{"compound": "Sr3Li4Sb4", "space_group": "Immm", "system": "mobile electrons", "method": "r2SCAN + spin-orbit coupling", "remark": "The undoped crystal's own electrons and holes change the coefficient by 10 μV/K or more up to 10²⁰ per cm³ at 300 K, up to 10²⁰ at 600 K and up to 10²⁰ at 900 K, and the second set's often at heavier doping and lower temperature too. Those values hang on the overlap, and on giving electrons and holes the same relaxation time. r2SCAN can close a real gap. HSE06 gives these bands no gap", "Seebeck coefficient at 300 K and a carrier concentration of 1e+18 cm⁻³ [μV/K]": -3, "Seebeck coefficient at 300 K and a carrier concentration of 1e+19 cm⁻³ [μV/K]": -4, "Seebeck coefficient at 300 K and a carrier concentration of 1e+20 cm⁻³ [μV/K]": -7, "Seebeck coefficient at 300 K and a carrier concentration of 1e+21 cm⁻³ [μV/K]": -14}
{"compound": "SnBa2SbAs", "space_group": "P21/m", "system": "mobile electrons", "method": "r2SCAN + spin-orbit coupling", "remark": "The undoped crystal's own electrons and holes change the coefficient by 10 μV/K or more up to 10¹⁸ per cm³ at 300 K, up to 10¹⁹ at 600 K and up to 10¹⁹ at 900 K, and the second set's often at heavier doping and lower temperature too. Those values hang on the gap, and on giving electrons and holes the same relaxation time. r2SCAN usually makes a gap too narrow. HSE06 gives these bands a gap of 0.28 eV", "Seebeck coefficient at 300 K and a carrier concentration of 1e+18 cm⁻³ [μV/K]": -186, "Seebeck coefficient at 300 K and a carrier concentration of 1e+19 cm⁻³ [μV/K]": -160, "Seebeck coefficient at 300 K and a carrier concentration of 1e+20 cm⁻³ [μV/K]": -51}